First-principles data

Compound	Space group	System	Method	Result
Mn₃ZnC	Pm-3m	Zn-site Cd, 1 in 7	BEEF-vdW	density of states within about 0.4 eV of the Fermi energy 0.826 states/eV per atom; spin polarization around the Fermi energy -27.02 %; net spin magnetic moment per cell 51.97 μ_B; highest spin magnetic moment among all atomic sites 2.637 μ_B
PtSnNb₂S₈	Pm	sheet, 1 layer	optB88-vdW	calculated E_gap 0.00 eV